First-principles data

Formula & Symmetry & System & Method & Result \\
\hline
orthorhombic W$_3$Nb & Cmcm, no. 63 & - & LAK & theoretical band gap 0.0 eV \\
tetragonal CuSnSb$_2$ & I$\bar{4}$2d, no. 122 & at 4.5 GPa & BEEF-vdW & volume 29 Å³/atom \\